HfZr (P-6m2), -3% biaxial strain in the (0001) plane / r²SCAN / a: 3.121 Å / c lattice constant: 5.205 Å / density: 10.20 g/cm3 / nearest-neighbor distance averaged over all atoms: 3.121 Å / minimum first-shell coordination distance d<sub>min</sub> of Zr: 3.121 Å / first-shell Zr bond distance (max.): 3.165 Å